According to PBEsol, the (100) surface of Sc5PSe4 (I4/m) (12.8 Å film) has a surface energy of 0.96 J/m².

According to PBEsol, the (001) face of Zn-In-Ga compound ZnInGa (#12) (film thickness 17.9 Å) has a surface energy of 0.82 J/m².

At the SevenNet-0 (machine-learned potential) level, the (100) surface of KCd2F5 (Immm) (5.2 Å film) shows a surface energy of 0.45 J/m².

At the HSE06 level, the (110) face of Zr-Pd-In compound Zr3Pd2In (#123) (film thickness 4.4 Å) (remark: doubtful: it includes the strain energy of another functional's geometry) shows a surface energy of 1.42 J/m².

According to PBEsol, the (001) face of hafnium antimonide (Hf2Sb) (#139) (film thickness 18.9 Å) has a surface energy of 2.50 J/m².

According to MACE-MPA-0 (machine-learned potential), the (100) face of Sr-Sc-Hf-Pt compound SrScHfPt2 (#119) (film thickness 4.5 Å) has a surface energy of 1.01 J/m².

According to r2SCAN, the (11-20) face of zirconium zinc indium carbide (Zr4ZnInC2) (#187) (film thickness 6.6 Å) has a surface energy of 1.83 J/m².

At the PBEsol level, the (100) face of Y-Pt-Bi compound Y2Pt2Bi (#127) (film thickness 15.8 Å) shows a surface energy of 1.31 J/m².

At the PET-OMat-S (machine-learned potential) level, the (001) face of padmaite (PdBiSe) (film thickness 6.4 Å) shows a surface energy of 0.35 J/m².

According to PET-OMat-S (machine-learned potential), the (100) face of AlBN2 (#115) (film thickness 4.2 Å) has a surface energy of 2.23 J/m².

According to PET-OMAD-S (machine-learned potential), the (110) face of Mg-Pd-Zn compound MgPd2Zn (#123) (film thickness 6.2 Å) has a surface energy of 1.28 J/m².

At the PBEsol level, the (010) surface of PtSn2 (P21/c) (13.1 Å film) shows a surface energy of 0.93 J/m².

At the PBEsol level, the (100) face of Ru-Rh compound RuRh8 (#139) (film thickness 8.0 Å) shows a surface energy of 2.86 J/m².

At the PET-MAD-S 1.6 (machine-learned potential) level, the (010) face of titanium niobium nitride (Ti2Nb3N5) (#12) (film thickness 6.5 Å) (remark: doubtful: the cell's symmetry or starting geometry may have kept it from a lower structure) shows a surface energy of 1.10 J/m².

At the MACE-MPA-0 (machine-learned potential) level, the (010) surface of Zr2CrN3 (Immm) (9.0 Å film) shows a surface energy of 1.31 J/m².

According to PBEsol, the (100) surface of ZrNiCuSi2 (I-4m2) (5.6 Å film) has a surface energy of 2.39 J/m².

At the r2SCAN level, the (100) surface of CaIrPtSi2 (P4/nmm) (6.1 Å film) shows a surface energy of 1.57 J/m².

According to HSEsol, the (100) face of gadolinium platinum silicide (GdPt2Si2) (#129) (film thickness 4.2 Å) (remark: doubtful: it includes the strain energy of another functional's geometry) has a surface energy of 1.67 J/m².

At the GAM level, the (010) surface of InGa2AsSb2 (Cm) (6.5 Å film) (remark: doubtful: it includes the strain energy of another functional's geometry) shows a surface energy of 0.35 J/m².

According to EAM (force field), the (110) face of Ta-Au-Ag compound TaAuAg (#129) (film thickness 8.1 Å) has a surface energy of 1.24 J/m².

According to BEEF-vdW, the (100) face of In-Ga-Sn compound In6GaSn2 (#12) (film thickness 18.6 Å) (remark: doubtful: it includes the strain energy of another functional's geometry) has a surface energy of 0.40 J/m².

At the PBEsol level, the (100) face of Ba-Pd-In compound Ba3Pd7In2 (#12) (film thickness 9.4 Å) shows a surface energy of 0.95 J/m².

At the r2SCAN level, the (010) face of Hf-Ru-Pd-Bi compound Hf2RuPdBi2 (#122) (film thickness 6.8 Å) (remark: doubtful: it includes the strain energy of another functional's geometry) shows a surface energy of 1.39 J/m².

At the r2SCAN+SOC level, the (100) face of Mg-Ce-Cu compound MgCe2Cu2 (#127) (film thickness 3.9 Å) (remark: doubtful: it includes the strain energy of another functional's geometry) shows a surface energy of 1.14 J/m².

According to MACE-MPA-0 (machine-learned potential), the (110) face of Ti-Mn-Rh-Co compound TiMnRhCo (#216) (film thickness 6.3 Å) has a surface energy of 1.94 J/m².

At the SevenNet-0 (machine-learned potential) level, the (10-10) face of alpha-lithium iodate (film thickness 14.0 Å) shows a surface energy of 0.36 J/m².

According to TM, the (100) face of Au-In compound Au4In (#87) (film thickness 6.6 Å) (remark: doubtful: it includes the strain energy of another functional's geometry) has a surface energy of 1.29 J/m².

At the PET-OMat-S (machine-learned potential) level, the (110) face of cadmium manganese oxide (Cd2Mn3O8) (#12) (film thickness 5.0 Å) (remark: not the ground state) shows a surface energy of 0.98 J/m².

At the r2SCAN level, the (010) face of tantalum niobium nitride (TaNbN) (#11) (film thickness 7.7 Å) shows a surface energy of 2.80 J/m².

At the OFR2 level, the (101) face of Ca-Ag compound Ca2Ag (#140) (film thickness 12.2 Å) (remark: doubtful: it includes the strain energy of another functional's geometry) shows a surface energy of 0.59 J/m².

According to vdW-DF-cx, the (010) face of Ag-Cu compound AgCu6 (#71) (film thickness 5.2 Å) (remark: doubtful: it includes the strain energy of another functional's geometry) has a surface energy of 2.06 J/m².

Experiment gives ZnTe (F-43m) a surface energy of 0.56 J/m² ((110) face, fracture energy, fracture experiments). At the PBEsol level, the (11-20) face of zinc telluride (#181) (film thickness 5.0 Å) shows a surface energy of 0.41 J/m².